{"compound": "SnGe3RuP4", "space_group": "P1", "method": "MS-PBEl", "remark": "doubtful: it includes the strain energy of another functional's geometry", "enthalpy of mixing ΔH_mix from the P1 end members Ge4RuP4 and Sn4RuP4 [meV atom⁻¹]": 38.29}
{"compound": "Al", "space_group": "I4/mmm", "method": "GGA-PBEsol", "DOS within ~0.4 eV of EF [states/eV per atom]": 0.418}
{"compound": "cubic Laves phase Cr2Nb", "system": "lead incorporated on the niobium sublattice, 1/8 substitution", "method": "GGA-PBEsol", "DOS within ~0.4 eV of EF [states/eV per atom]": 0.995}
{"compound": "tetragonal CHf2N3Nb2", "space_group": "P4/mmm, #123", "system": "neutral carbon monovacancy, 32-atom cell, μi = μi(pure element)", "method": "HSE06", "remark": "doubtful: it includes the strain energy of another functional's geometry", "energy of formation [eV]": 0.4}
{"compound": "orthorhombic GeNi", "method": "BEEF-vdW", "DOS within ~0.2 eV of EF [states/eV per atom]": 0.297}
{"compound": "tetragonal S2Se3TeZn6", "space_group": "P-4m2, #115", "system": "neutral zinc monovacancy (site 3 of 3), 24-atom cell, μi = μi(pure element)", "method": "HSE06", "remark": "doubtful: it includes the strain energy of another functional's geometry", "energy of formation [eV]": 4.6}
{"compound": "Hf3Zr2N5", "space_group": "Cm", "system": "neutral Hf-on-Zr antisite (site 1 of 2), 30-atom cell, from the pure elements", "method": "GGA-PBEsol", "energy of formation [eV]": -0.1}
{"compound": "Ti4InN2S", "space_group": "P-6m2", "method": "r²SCAN", "lattice parameter along the a axis [Å]": 3.133, "lattice constant c [Å]": 12.47}
{"compound": "triclinic AsGa3In3P2Sb3", "space_group": "P1, #1", "method": "MACE-MPA-0+D3(BJ) (machine-learned potential)", "polycrystalline longitudinal sound velocity [km s⁻¹]": 4.134, "isotropic aggregate VS [km s⁻¹]": 2.140, "Debye temperature from elastic constants [K]": 236.2}
{"compound": "In8PCAs6", "space_group": "Amm2", "system": "middle pair", "method": "HSE06", "remark": "doubtful: it includes the strain energy of another functional's geometry", "binding energy Eb of the defect pair (negative for attraction) [eV]": -0.157}
{"compound": "tetragonal Ag5HfMg4(110) slab", "space_group": "P4/mmm, #123", "system": "9.0 Å thin film", "method": "r²SCAN", "DOS within ~0.2 eV of EF [states/eV per atom]": 0.559}
{"compound": "tetragonal Ta2TiW5", "space_group": "I4/mmm, #139", "system": "scandium incorporated on the titanium sublattice, 1/4 substitution", "method": "GGA-PBEsol", "DOS within ~0.4 eV of EF [states/eV per atom]": 0.853}
{"compound": "tetragonal Se4Ti5", "space_group": "I4/m, #87", "system": "nickel incorporated on the titanium sublattice (12-fold site), 1/15 substitution", "method": "GGA-PBEsol", "energy of substitution [eV]": 0.8}
{"compound": "monoclinic Mg6Pd5Sn", "space_group": "C2/m, #12", "system": "neutral palladium monovacancy (site 3 of 3), 24-atom cell, μi = μi(pure element)", "method": "HSE06", "remark": "doubtful: it includes the strain energy of another functional's geometry", "energy of formation [eV]": 1.7}
{"compound": "tetragonal Ag2NiZn5", "space_group": "I4/mmm, #139", "system": "neutral zinc monovacancy (13-fold site), 32-atom supercell", "method": "r²SCAN", "DOS within ~0.4 eV of EF [states/eV per atom]": 0.262}
{"compound": "tetragonal Co2Ni(110) slab", "space_group": "I4/mmm, #139", "system": "8.6 Å thin film", "method": "r²SCAN", "DOS within ~0.2 eV of EF [states/eV per atom]": 0.830, "spin polarization around the Fermi energy [%]": -69.35, "largest on-site spin moment [Bohr magnetons]": 2.029}
{"compound": "monoclinic Ag2CO3", "observed": "band gap 2.5 eV (monoclinic)", "method": "HSE06", "remark": "doubtful: it relaxed to a cell whose proportions differ from the given one's by over 8%", "calculated largest energy gap near the Fermi level [eV]": 2.050, "calculated ε(lowest unoccupied) − ε(highest occupied) [eV]": 2.050}
{"compound": "triclinic Fe2NiP", "space_group": "P1, #1", "system": "osmium incorporated on the iron sublattice (next to 7 Fe, 3 Ni and 4 P), 1/16 substitution", "method": "vdW-DF2", "remark": "doubtful: it includes the strain energy of another functional's geometry", "energy of substitution [eV]": 0.9}
{"compound": "orthorhombic AgCl2K5O2", "space_group": "Cmmm, #65", "system": "neutral potassium monovacancy (14-fold site), 30-atom supercell", "method": "DD-r²SCANH", "calculated largest energy gap near the Fermi level [eV]": 2.814, "net spin magnetic moment per cell [Bohr magnetons]": 1, "largest on-site spin moment [Bohr magnetons]": 0.335}
{"compound": "hexagonal Au2MgY", "space_group": "P63/mmc, #194", "system": "silver incorporated on the magnesium sublattice, 1/8 substitution", "method": "r²SCAN", "DOS within ~0.4 eV of EF [states/eV per atom]": 0.504}
{"compound": "monoclinic IrPd3Pt4", "space_group": "C2/m, #12", "system": "gold incorporated on the palladium sublattice (next to 4 Pd and 8 Pt), 1/12 substitution", "method": "r²SCAN+D3(BJ)-ATM", "remark": "doubtful: it includes the strain energy of another functional's geometry", "energy of substitution [eV]": 0.2}
{"compound": "CoGaSn", "space_group": "F-43m", "system": "Zn substituting for Ga, 1 in 8", "method": "r²SCAN", "energy of substitution [eV]": 0.3}
{"compound": "TiVO4", "space_group": "Imm2", "system": "(010) surface, 3.8 Å film", "method": "HSE06", "remark": "doubtful", "EA [eV]": 4.2}
{"compound": "rhombohedral Al2As5B2In(11-20) slab", "space_group": "R3m, #160", "system": "5.7 Å thin film", "method": "HSE06", "EA [eV]": 4.1}